{"compound": "monoclinic Pd8Pb2Bi intermetallic", "space_group": "C2/m", "method": "r2SCAN meta-GGA", "average volume per atom [Å³ per atom]": 17.6}
{"compound": "rhombohedral Ti3MoCu3 intermetallic", "space_group": "R3m", "system": "P = 4.5 GPa", "method": "MACE-MPA-0 (machine-learned potential)", "average volume per atom [Å³ per atom]": 14.3}
{"compound": "hexagonal tungsten digermanide", "space_group": "P6222", "method": "DFT-LDA", "average volume per atom [Å³ per atom]": 14.6}
{"compound": "monoclinic BaGeAs2O8", "space_group": "C2/m", "method": "LAK", "average volume per atom [Å³ per atom]": 14.3}
{"compound": "triclinic Al5GaP5As", "space_group": "P1", "method": "r2SCAN+D4+SOC", "average volume per atom [Å³ per atom]": 20.7}
{"compound": "triclinic MgGaAlSe3Te", "space_group": "P1", "method": "HSE06 hybrid DFT", "average volume per atom [Å³ per atom]": 27.3}
{"compound": "rhombohedral Ag2Cu5 intermetallic", "space_group": "R-3m", "method": "GGA-PBEsol", "average volume per atom [Å³ per atom]": 13.0}
{"compound": "monoclinic Pd7Al3 intermetallic", "space_group": "C2/m", "system": "-0.8% biaxial strain parallel to (010)", "method": "HSE06 hybrid DFT", "average volume per atom [Å³ per atom]": 14.3}